Relaxed structures from a DFT study of the gas-phase ligand exchange Ti(N(CH3)2)3Cp + AlH3 → TiH(N(CH3)2)3 + AlH2Cp

They can include metastable forms and fragments. Learned potentials proposed many of the starting structures.

An intermediate (1 Al, 11 C, 26 H, 3 N and 1 Ti atoms, singlet), relaxed in ωB97X-D3(BJ):
42
pbc="F F F"
Ti -0.141 0.301 0.09
C -0.764 2.452 2.076
H -0.273 2.463 3.069
H -0.157 3.04 1.376
H -1.743 2.957 2.188
N -0.938 1.099 1.587
C -1.782 0.306 2.467
H -1.305 0.153 3.453
H -2.755 0.805 2.633
H -1.993 -0.684 2.034
C -2.973 0.157 -0.845
H -3.466 0.92 -1.477
H -3.456 -0.818 -1.046
H -3.15 0.418 0.205
N -1.551 0.094 -1.124
C -1.284 -0.155 -2.528
H -0.204 -0.165 -2.736
H -1.738 0.632 -3.16
H -1.701 -1.127 -2.854
C 2.135 1.756 0.337
H 2.063 1.028 1.168
H 3.067 1.526 -0.212
H 2.23 2.761 0.789
N 0.968 1.661 -0.519
C 0.978 2.531 -1.669
H 1.833 2.31 -2.338
H 1.059 3.592 -1.367
H 0.048 2.411 -2.241
C 2.752 -1.605 -0.203
H 3.607 -0.979 0.058
C 2.422 -2.811 0.389
H 2.962 -3.306 1.199
C 1.189 -3.289 -0.205
H 0.884 -4.342 -0.228
C 0.841 -2.343 -1.243
H 0.004 -2.46 -1.931
C 1.777 -1.308 -1.219
H 1.828 -0.468 -1.914
Al -0.138 -2.604 1.246
H -1.656 -2.657 0.729
H 0.383 -1.033 1.274
H 0.137 -3.221 2.692
